Computed values

At the MACE-MPA-0 (machine-learned potential) level, monoclinic Ni2Cu5 [C2/m, monoclinic] shows a compression modulus of 147 GPa. At the PBEsol level, orthorhombic TiVO4 (100) [Pmn2_1, orthorhombic] (thickness t = 7.4 Å) shows a maximum local spin moment of 0.893 μ_B. At the PBE level, a neutral titanium-on-silicon antisite defect (Ti_Si) (site 1 of 2) in orthorhombic NbTi3Si4 [Pmmm, orthorhombic] (32-atom simulation cell) shows an average outward movement of the atoms coordinating the defect site of -0.010 angstrom and a maximum change in position of a host atom of 0.168 angstrom. At the PBE level, rhombohedral AuFeSe2 [R3m, rhombohedral] shows an E_f of 0.02 eV per atom. According to PBE, orthorhombic PbZr2SnO8 [Cmm2, orthorhombic] has a reciprocal of the direction-averaged inverse hole effective mass of 1.813 m₀. According to PBEsol, corundum-type titanium(III) oxide (0001) (thickness t = 4.7 Å) has a work function φ of 3.39 eV. As measured, Ti2O3 (R-3c) has a work function of 3.9 eV (single crystal, (10-12) face, UHV cleaved). At the PBE level, nitrogen substituting for sulfur (N_S) in tetragonal tin disulfide (SnS2) [I4_1/amd, tetragonal] (1 of 16 replaced) shows a calculated largest gap near EF of 0.542 eV and a calculated HOMO-LUMO gap of 0.542 eV. In experiments on undoped SnS2 (2H), the band gap is 2.18 eV. At the r2SCAN level, antimony substituting for silicon (Sb_Si) in rhombohedral Cd2GeSiO6 [R3, rhombohedral] (1 of 4 replaced) shows an a-axis length of 5.072 angstrom, a length of lattice vector c of 15.24 angstrom, an average of the 6 shortest interatomic distances from the doping site of 2.007 angstrom and a volume change per atom of 4.552 %. According to r2SCAN, cubic MnPtSb (110) [F-43m, cubic] (thickness t = 11.0 Å) has a density of states within about 0.2 eV of the Fermi energy of 0.415 states/eV per atom, a spin polarization near EF of 19.12 % and a maximum local spin moment of 4.225 μ_B. According to LDA, neutral carbon at an interstitial site (C_i) in hexagonal W2MoN3 [P-6m2, hexagonal] (24-atom simulation cell) has a density of states within about 0.4 eV of the Fermi energy of 0.377 states/eV per atom. According to PBE, the (010) surface of K2PbSiTe4 [C2/m] (10.5 Å film) has a work function φ of 3.95 eV. At the LDA level, orthorhombic Ru2Rh3CoAl6 [Pmmm, orthorhombic] shows a density of states within about 0.4 eV of the Fermi energy of 0.339 states/eV per atom. According to r2SCAN, a neutral copper-on-cobalt antisite defect (Cu_Co) in tetragonal CoCuAl2 [P4/mmm, tetragonal] (32-atom simulation cell) (remark: doubtful) has a total spin moment per cell of 4.507 μ_B. According to r2SCAN, tetragonal titanium nitride (TiN) [I4/mmm, tetragonal] (biaxially strained by +0.75% in the (001) plane) has a density of states within about 0.4 eV of the Fermi energy of 0.412 states/eV per atom. According to HSE06@PBE, rock-salt cesium iodide has a calculated smallest direct gap of 4.932 eV. Measurements on CsI (Pm-3m) find a band gap of 6.4 eV. At the PBE level, neutral oxygen at an interstitial site (O_i) in trigonal W2S3Se [P3m1, trigonal] (24-atom simulation cell) shows a calculated largest gap near EF of 0.647 eV and a calculated HOMO-LUMO gap of 0.647 eV. According to PBE, a neutral oxygen vacancy (V_O) (site 2 of 4) in triclinic lithium orthosilicate (Li4SiO4) [P-1, triclinic] (54-atom supercell, referenced to the pure elements) has a formation enthalpy of 5.97 eV. According to PBE, the (10-10) surface of MnBi [P63/mmc] (7.5 Å film) has a nearest-neighbor distance averaged over all atoms of 2.792 angstrom, a vertical distance between the film's topmost and bottommost nuclei of 6.245 angstrom and a minimum nearest-neighbour distance of 2.734 angstrom. According to PBEsol+D3(BJ)+SOC, rhombohedral LiGeSi (11-20) [R3m, rhombohedral] (thickness t = 5.8 Å) has a calculated band-gap energy of 0.00 eV. According to r2SCAN+rVV10, a neutral tin vacancy (V_Sn) (site 2 of 2) in orthorhombic HfSn3O8 [C222, orthorhombic] (36-atom supercell, referenced to the pure elements) (remark: doubtful: it includes the strain energy of another functional's geometry) has a formation enthalpy of 12.79 eV. At the MACE-MPA-0 (machine-learned potential) level, NaCl-type yttrium bismuthide (001) (thickness t = 15.8 Å) shows a surface energy per unit area of 0.47 J/m^2. At the PBE level, Pb substituting for Ga in Ga3ScAl2N6 [P31m] (11.1% Pb) shows a total spin moment per cell of 0.924 μ_B and a maximum local spin moment of 0.135 μ_B. According to HSE06@PBE, a (001)-oriented film of zirconia (ZrO2) (~8 Å thick, outermost Zr replaced by Ge) has an electron affinity of 3.89 eV. According to PBE, monoclinic Nb2AsP (010) [Cm, monoclinic] (thickness t = 6.8 Å) has a work function φ of 4.58 eV.